DFT results

N_O with added H near the a-HfO2/a-InGa3Zn2O8 interface, 0.6 Å into the amorphous InGa3Zn2O8 from interface 1 by HSE06 hybrid DFT (remark: one site in one model; one charge is only metastable; the glass itself may hold the carrier; the passivant doesn't stay bonded at the defect; includes a wider rearrangement of the stack; this method missed its lab check) => transition level above valence band of amorphous InGa3Zn2O8 (+2/+1) 2.93 eV